First-principles data

Task: estimate the GGA-PBEsol result for antiperovskite Mn4N (Pm-3m).
Answer: density of states within about 0.2 eV of the Fermi level 0.958 states/eV per atom, spin polarisation near the Fermi level 59.90 %, shear modulus (Hill average) 158.6 GPa, Young's modulus (Hill average) 391.2 GPa, elastic constant C11 493.6 GPa and elastic constant C12 119.9 GPa

Task: estimate the r²SCAN result for tetragonal CuSrO2 (No. 123) (lattice parameters set to SrAgO2 values).
Answer: density of states within about 0.2 eV of the Fermi level 0.237 states/eV per atom, mean Fermi velocity 5.550 10⁵ m/s, shear modulus (Hill average) 44.11 GPa, Young's modulus (Hill average) 107.4 GPa, elastic constant C11 115.6 GPa and elastic constant C12 75.84 GPa